Simulation summary

| compound | space group | case | method | remark | result |
|---|---|---|---|---|---|
| Cu7Zn3 | C2/m | - | DFT (r2SCAN) | - | permittivity at 633 nm (ε1) -15; permittivity at 633 nm (ε2) 2.8 |
| Sr5Se4S | I4/mmm | - | r2SCAN+rVV10 | - | electron mass (in the ab plane) 0.39 m_e; electron mass (along c) 0.42 m_e |
| GaAlO3 | Pna21 | - | DFT (r2SCAN) | - | electron effective mass 0.34 m_e |
| NaAgBe2F6 | C2/c | - | DFT (r2SCAN) | - | mean Bader charge (Na) 0.91 e; mean Bader charge (Ag) 0.81 e; mean Bader charge (Be) 1.79 e; mean Bader charge (F) -0.88 e |
| Hg2ZnF8 | P-1 | - | r2SCAN+rVV10 | - | mean Bader basin volume (Hg) 15.4 Å³; mean Bader basin volume (Zn) 8.2 Å³; mean Bader basin volume (F) 13.2 Å³ |
| La6ScZn2 | C2/m | - | DFT (r2SCAN) | - | formation energy -0.13 eV/atom |
| CaPt4Tl | F-43m | - | DFT (r2SCAN) | - | interband ε2 (0.5 eV) 46; interband ε2 (0.75 eV) 79; interband ε2 (1 eV) 24; interband ε2 (1.25 eV) 19; interband ε2 (1.5 eV) 27; interband ε2 (2 eV) 31 |
| LaYPdGa | Amm2 | - | DFT (r2SCAN) | - | field gradient Vzz (Pd) 14.8 ×10²¹ V/m²; field gradient's asymmetry (Pd) 0.91; quadrupole coupling size (Pd) 236 MHz; highest NQR line (Pd) 63.3 MHz; field gradient Vzz (Ga) -1.38 ×10²¹ V/m²; field gradient's asymmetry (Ga) 0.74 |
| Na2LuWO4(PO4) | Ibca | - | DFT (r2SCAN) | - | energy above hull 21 meV/atom; cohesive energy 5.86 eV/atom; density 5.13 g/cm³; formation energy with spin-orbit coupling -2.739 eV/atom |
| Cs3LaSm2Te6 | C2/m | - | r2SCAN+rVV10 | - | formation energy -1.71 eV/atom |
| LiLuOSe | P4/nmm | - | DFT (r2SCAN) | - | electron mass (in the ab plane) 0.59 m_e; electron mass (along c) 2.6 m_e |
| Tl2Ba2CuO6 | Cmce | - | DFT (r2SCAN) | - | bulk modulus 78 GPa |
| La4N3S | R-3m | - | DFT (r2SCAN) | - | reflectance (450 nm) 25 %; reflectance (550 nm) 21 %; reflectance (633 nm) 14 %; reflectance (650 nm) 13 % |
| HfRh6Ge3P | P-6m2 | - | DFT (r2SCAN) | - | quadrupole coupling size (Ge) 44.5 MHz; highest NQR line (Ge) 7.13 MHz; field gradient Vzz (P) -0.16 ×10²¹ V/m²; field gradient's asymmetry (P) 0.00 |
| Zn(BF4)2 | C2/m | - | r2SCAN+rVV10 | - | field gradient Vzz (Zn) 4.62 ×10²¹ V/m²; field gradient's asymmetry (Zn) 0.53; quadrupole coupling size (Zn) 13.6 MHz; highest NQR line (Zn) 3.90 MHz; field gradient Vzz (B) -0.81 ×10²¹ V/m²; field gradient's asymmetry (B) 0.08 |
| Np2Ni2In | P4/mbm | Np-237 Moessbauer spectrometry | DFT (r2SCAN) | - | isomer shift against NpAl2 (Np) -9 mm/s |
| RbKFe2Cl8 | C2/m | - | hybrid DFT (HSE06) | - | calculated least direct gap 3.72 eV |
| Ti2CrMn5B2 | P4/mbm | - | DFT (r2SCAN) | - | plasma frequency 2.56 eV; rms Fermi velocity 2.28 ×10⁵ m/s; resistivity times mean free path 20.4 ×10⁻¹⁶ Ω m²; lowest plasma frequency 1.53 eV; highest plasma frequency 3.88 eV; resistivity times mean free path along best axis 10.2 ×10⁻¹⁶ Ω m² |
| Zr4IrPt | P4/mcc | - | DFT (r2SCAN) | - | bulk modulus 142 GPa |
| Sc3NbMn8 | P1 | - | DFT (r2SCAN) | - | elastic constant (C44) 57.5 GPa; elastic constant (C55) 61.4 GPa; elastic constant (C66) 64.1 GPa; elastic constant (C14) 1.1 GPa; elastic constant (C15) -0.5 GPa; elastic constant (C16) 1.6 GPa |
| CsBeBr3 | C2/m | - | r2SCAN+rVV10 | - | formation energy -1.58 eV/atom |
| SrYAgS3 | P21/m | - | r2SCAN shifted to the HSE06 gap | - | calculated onset above band gap 0.61 eV; onset of direct absorption at 10 per μm 3.77 eV; direct absorption at 589 nm 0.017 per μm; efficiency of an ideal solar cell 0.5 μm thick by direct absorption 7.5 % |
| BaMg2Au2Sn2 | R-3m | - | DFT (r2SCAN) | - | interband ε2 (3 eV) 17; interband ε2 (5 eV) 4.3 |
| LaICl2 | P21/m | - | r2SCAN+rVV10 | - | volume 29.5 Å³/atom |
| Ta3MnRu2 | Cmmm | Ru-99 Moessbauer spectrometry | DFT (r2SCAN) | - | mean isomer shift against Ru metal 0.01 mm/s |
| Fe3GaAl | R-3m | - | DFT (r2SCAN) | - | magnetic moment 1.29 μB/atom |
| LaAu2In2 | I4/mmm | - | DFT (r2SCAN) | metallic, and in good metals electrons carry most of the heat | electronic thermal conductivity by Wiedemann Franz at 300 K (PBEsol) 34 W/(m K); bulk over shear modulus 3.57; longitudinal sound speed 3.38 km/s; transverse sound speed 1.53 km/s; mean sound speed 1.72 km/s; Debye temperature 178 K; minimum lattice thermal conductivity 0.43 W/(m K) |
| KLiMnO2 | C2/m | - | r2SCAN+U | - | hole mass (along b) 4.4 m_e; hole mass (at 2° from [10−1]) 11 m_e; hole mass (at 21° from [101]) 44 m_e |
| CsFeMo2O8 | P-3m1 | - | hybrid DFT (HSE06) | - | sizes of the largest moments within atomic spheres (Fe) 4.09 μB |
| Y3ReB7 | Cmcm | - | DFT (r2SCAN) | - | mean interband ε2 from 800 to 2500 nm 19 |
| C18H18O2S2 | P21/c | - | r2SCAN+rVV10 | - | nearest neighbours (C–H) 1.08 Å; nearest neighbours (C–O) 1.22 Å; nearest neighbours (C–C) 1.39 Å; nearest neighbours (C–S) 1.78 Å |
| Ba3Rh2Zn4 | C2/m | - | DFT (r2SCAN) | - | colour CIELAB (L*) 79; colour CIELAB (a*) 0.00; colour CIELAB (b*) -1; colour CIELAB (C*) 1 |